Simulation summary

Within DD-RSH-CAM, Se on O's site in α-quartz GeO2 (P3121) (remark: this charge state isn't settled) is found to have a minimum Se–O interatomic distance in charge state +4 of 1.72 Å, a Se displacement from the ideal lattice site, charge state +4 of 1.12 Å, a minimum Se–O interatomic distance in charge state +3 of 1.69 Å, a Se displacement from the ideal lattice site, charge state +3 of 1.19 Å, a minimum Se–O interatomic distance in charge state +2 of 1.86 Å and a Se displacement from the ideal lattice site, charge state +2 of 1.26 Å.